DFT results

Cu (space group Fm-3m), magnesium impurity atom on the (111) facet, non-reconstructed (557) vicinal, terraces 12.4 Å across bounded by close-packed type-A steps (square-faceted risers), Mg line density 1 per 7.6 Å of step by r²SCAN+rVV10 on rescaled PBEsol geometries (remark: this method missed its lab check) → E<sub>terrace</sub> − E<sub>step</sub> (total energies at the most stable site of each kind, positive if the step is preferred) 0.21 eV, change in step energy per unit length on moving Mg from the terrace to the step -28 meV/Å, log₁₀ of the step/terrace Boltzmann population ratio per site at 25 °C (lowest-energy site of each, dilute limit) 3.6, log₁₀ of the step/terrace Boltzmann population ratio per site at 200 °C (lowest-energy site of each, dilute limit) 2.3, log₁₀ of the step/terrace Boltzmann population ratio per site at 400 °C (lowest-energy site of each, dilute limit) 1.6
Ru (space group P63/mmc), solute Co on the (0001) surface, unreconstructed, with the B step (close-packed, with a triangular microfacet), on the vicinal (01-19) surface with terraces 10.5 Å wide on average, between A and B steps in turn, one Co per 8.1 Å of step by LDA on rescaled PBEsol geometries (remark: the same calculation in r2SCAN+rVV10 missed its lab check) → E<sub>terrace</sub> − E<sub>step</sub> (total energies at the most stable site of each kind, positive if the step is preferred) 0.16 eV, change in step energy per unit length on moving Co from the terrace to the step -19 meV/Å, log₁₀ of the step/terrace Boltzmann population ratio per site at 25 °C (lowest-energy site of each, dilute limit) 2.6, log₁₀ of the step/terrace Boltzmann population ratio per site at 200 °C (lowest-energy site of each, dilute limit) 1.7, log₁₀ of the step/terrace Boltzmann population ratio per site at 400 °C (lowest-energy site of each, dilute limit) 1.2
Ir (space group Fm-3m), solute Si on the (111) surface, unreconstructed, with the B step (close-packed, with a triangular microfacet), on the vicinal (332) surface with terraces 12.5 Å wide, one Si per 8.1 Å of step by PBEsol (remark: the same calculation in r2SCAN+rVV10 missed its lab check) → E<sub>terrace</sub> − E<sub>step</sub> (total energies at the most stable site of each kind, positive if the step is preferred) 0.82 eV, change in step energy per unit length on moving Si from the terrace to the step -101 meV/Å, log₁₀ of the step/terrace Boltzmann population ratio per site at 25 °C (lowest-energy site of each, dilute limit) 13.9, log₁₀ of the step/terrace Boltzmann population ratio per site at 200 °C (lowest-energy site of each, dilute limit) 8.8, log₁₀ of the step/terrace Boltzmann population ratio per site at 400 °C (lowest-energy site of each, dilute limit) 6.2